Simulation summary

| Formula | Symmetry | Case | Method | Work function [eV] |
|---|---|---|---|---|
| Ta4AlSi(1 0 0) surface | I422 | slab thickness = 6.2 Å | r2SCAN meta-GGA | 3.85 |